DFT results

Task: estimate the PBEsol result for the (100) face of B31 nickel monosilicide (5.1 Å thin film).
Answer: DOS within ~0.2 eV of E_F 0.758 states/eV per atom

Q: What does PBE give for InAuSb2 (space group No. 156)?
A: The DOS within ~0.2 eV of E_F is 0.527 states/eV per atom and the mean carrier speed at the Fermi energy is 6.537 10⁵ m/s.

Task: estimate the PBE result for the (11-20) face of TiAl (titanium monoaluminide) (space group No. 187) (5.7 Å thin film).
Answer: DOS within ~0.2 eV of E_F 0.656 states/eV per atom

Q: What does PBEsol give for the (110) surface of Fe3Sn (space group Fm-3m) (6.3 Å film)?
A: The DOS within ~0.2 eV of E_F is 0.955 states/eV per atom, the spin polarisation of the electronic states near the Fermi level is -44.27 % and the maximum local spin moment is 2.516 Bohr magnetons.

Q: What does revPBE give for TiMoN2 (space group No. 164) (remark: doubtful)?
A: The DOS within ~0.2 eV of E_F is 0.269 states/eV per atom and the mean carrier speed at the Fermi energy is 3.489 10⁵ m/s.

Task: estimate the r²SCAN result for the (10-10) face of Pd3PtTe4 (space group No. 164) (3.6 Å thin film) (remark: doubtful).
Answer: DOS within ~0.2 eV of E_F 0.417 states/eV per atom

Task: estimate the PBEsol result for MoCoSi (space group F-43m).
Answer: DOS within ~0.2 eV of E_F 1.330 states/eV per atom, mean carrier speed at the Fermi energy 1.807 10⁵ m/s, spin polarisation of the electronic states near the Fermi level 43.44 % and maximum local spin moment 0.399 Bohr magnetons

Task: estimate the PBEsol result for a (111)-oriented slab of CoSi2 (cobalt disilicide) (approx. thickness 9 Å, Fe instead of the outermost Si).
Answer: DOS within ~0.2 eV of E_F 0.380 states/eV per atom, spin polarisation of the electronic states near the Fermi level -3.65 % and maximum local spin moment 2.661 Bohr magnetons

Task: estimate the PBE result for a two-dimensional crystal of ZrSeTe (space group No. 156) (1 layer thick).
Answer: DOS within ~0.2 eV of E_F 0.248 states/eV per atom

Task: estimate the r²SCAN result for the (110) face of L10 CoPt (space group No. 123) (7.6 Å thin film).
Answer: DOS within ~0.2 eV of E_F 1.017 states/eV per atom, spin polarisation of the electronic states near the Fermi level -60.78 % and maximum local spin moment 2.274 Bohr magnetons

Task: estimate the PBE result for a (010)-oriented slab of AlBN2 (ca. 10 Å thick, in the ordered crystal's own setting, outermost Al sites occupied by In).
Answer: DOS within ~0.2 eV of E_F 0.224 states/eV per atom

Q: What does PBE give for BaFe2PAs (space group No. 107)?
A: The DOS within ~0.2 eV of E_F is 0.583 states/eV per atom.

Q: What does LDA (VWN) give for a two-dimensional crystal of Janus PtSSe (space group No. 156) (4-layer slab) (remark: doubtful)?
A: The DOS within ~0.2 eV of E_F is 0.170 states/eV per atom.

Q: What does PBE give for a (110)-oriented slab of NiFe (slab thickness ca. 9 Å, Miller indices {100} in the underlying cubic lattice, Cu substitution at the outermost Fe positions)?
A: The DOS within ~0.2 eV of E_F is 0.846 states/eV per atom, the spin polarisation of the electronic states near the Fermi level is -59.52 % and the maximum local spin moment is 2.756 Bohr magnetons.

Task: estimate the PBEsol result for a (001)-oriented slab of In (indium metal) (approx. thickness 7 Å, Sn instead of the outermost In) (remark: doubtful).
Answer: DOS within ~0.2 eV of E_F 0.298 states/eV per atom

Q: What does LDA give for a (111)-oriented slab of NiAs2 (nickel diarsenide) (approx. thickness 10 Å, P instead of the outermost As)?
A: The DOS within ~0.2 eV of E_F is 0.347 states/eV per atom.